Compound, Symmetry, Case, Functional, Calculated band gap [eV], experiment
Ga4SbAs3, Pmn21, -, HSE06, 1.12, "GaAs0.75Sb0.25 (alloy, F-43m): band gap 1.08 eV (film, 300 K, photoemission)"
ThRu, "Cmcm, no. 63", -, r²SCAN+rVV10, 0.00, -
CsAlTiO4, "F-43m, no. 216", -, DD-r²SCANH with spin-orbit coupling, 7.97, -
Ba2LuIn3O8, Pmc21, -, DD-r²SCANH with spin-orbit coupling, 4.62, -
anorpiment (arsenic(III) sulfide), -, -, HSE06, 2.64, As2S3 (amorphous): optical gap 2.5 eV (10 K)
Co (cobalt), "Fm-3m, no. 225", non-spin-polarized, PBE, 0.00, "Co (A1, Fm-3m): band gap 0 eV (metallic, no gap)"
CsYBe4N4, "P4/nbm, no. 125", -, HSE06, 2.37, -
SrSc2Se4, "Pnma, no. 62", -, r²SCAN+rVV10, 1.18, -
PdS6Cl2, "R-3m, no. 166", non-spin-polarized, vdW-DF3-opt2, 0.81, -
rock-salt barium telluride, "Fm-3m, no. 225", -, HSE06, 2.30, -
Ca2La2SnO7, "P2_1, no. 4", -, r²SCAN, 4.27, -
Tl2ZnSe2, "P-4m2, no. 115", -, HSE06+D3, 0.27, -
vacancy-ordered double perovskite rubidium hexabromostannate, "Fm-3m, no. 225", -, HSE06, 2.23, -
ZrAs2O7 (zirconium pyroarsenate), "P2_1/c, no. 14", -, r²SCAN, 4.84, -
CsBePO4 (cesium beryllium phosphate), "P6_3mc, no. 186", -, HSE06, 7.36, -
Cs2HgO2, I4/mmm, -, DD-r²SCANH with spin-orbit coupling, 4.82, -
KVO2(OH)2 (potassium dihydrogen vanadate), "Fdd2, no. 43", -, B3LYP, 5.77, -
La3Th2C3, R-3m, -, r²SCAN+rVV10, 0.00, -
BeAl2O4, Pnma, -, HSE06, 8.34, band gap 9.0 eV (approximate value)
LuAlO3 (LuAP), "R-3, no. 148", -, r²SCAN, 5.50, -
KNa5P2, "Immm, no. 71", -, HSE06, 0.49, -
K3GaO3, "C2/m, no. 12", -, HSE06, 4.33, -
Sr2BiGaO6, P21/c, -, HSE06, 1.97, -
Rb2AgSbCl6, "P2_1/c, no. 14", -, HSE06, 3.84, -